{"formula": "RuCuAl4", "sg": "I422", "xc": "LDA", "electronic DOS in a window of about ±0.4 eV centered on the Fermi energy [states/eV per atom]": 0.493}
{"formula": "ordered In0.5Ga0.5N", "sg": "P3m1", "case": "neutral nitrogen-on-gallium antisite, 36-atom cell, from the pure elements", "xc": "PBEsol", "formation energy E_f [eV]": 6.1}
{"formula": "MoReS4", "sg": "C2/m", "case": "nanosheet, 2 layers", "xc": "r2SCAN+D3(BJ)", "mean nearest-neighbour distance [Å]": 2.383, "thickness d from the bottommost to the topmost atom [Å]": 9.378, "average interlayer spacing [Å]": 6.147}
{"formula": "NbWTe4", "sg": "P-6m2", "xc": "rev-vdW-DF2", "remark": "doubtful: the average over energy may be far from the value at the Fermi level itself, and can even change the other way", "electronic DOS in a window of about ±0.4 eV centered on the Fermi energy [states/eV per atom]": 0.476}
{"formula": "Si3C", "sg": "P3m1", "case": "neutral silicon monovacancy (site 1 of 9), 36-atom cell", "xc": "PBE", "maximum change in position of a host atom [Å]": 0.633}
{"formula": "GeSc2Te4", "sg": "I-4m2", "case": "Ga substituting for Ge, 1 in 5", "xc": "PBEsol", "a [Å]": 5.815, "length of lattice vector c [Å]": 11.57, "mean dopant–neighbour distance over the 6 closest atoms [Å]": 2.921, "per-atom volume change ΔV/V_0 [%]": 0.047}
{"formula": "Mn2RuGe", "sg": "Ama2", "case": "(100) slab, 6.1 Å film", "xc": "PBE", "magnetic moment per atom [μ_B/atom]": 1.4}
{"formula": "InAlPAs", "sg": "Cc", "case": "neutral arsenic monovacancy, 32-atom cell", "xc": "PBEsol", "mean outward relaxation of the nearest neighbours around the defect [Å]": -0.212, "maximum change in position of a host atom [Å]": 0.714}